First-principles data

r2SCAN meta-GGA gives the cobalt germanide Co₈Ge (space group #139) a ΔHf of 0.03 eV atom⁻¹. r2SCAN meta-GGA gives LaMgBePN4 (space group P31) a ΔHf of -1.23 eV atom⁻¹.